At the transition-state theory on optB88-vdW//r2SCAN+rVV10 level, the reaction O-H* + MoO2Cl2 → O-MoO2Cl* + HCl at a full inhibitor layer of 1,3-dimethylimidazol-2-ylidene (bound by IMe + H* → C5H9N2*; 0.7 per nm²) on amorphous SiO2 with 4.1 OH per nm² (1.45 nm² cell, gas at 10 Pa) (remark: not checked against measurements; one patch of a glass that a learned potential made; the slab has a lower form; with estimated vibrations) shows an Arrhenius activation energy Ea with the adsorbed state as initial state, T = 400 °C of 1.15 eV, a log k (base 10, k in s⁻¹) for the surface reaction from the adsorbed state at 400 °C of 4.6, a log10 of the reverse rate constant in s⁻¹ at 400 °C of 11.7 and a decadic logarithm of the reaction probability per incident molecule at 400 °C of -2.4.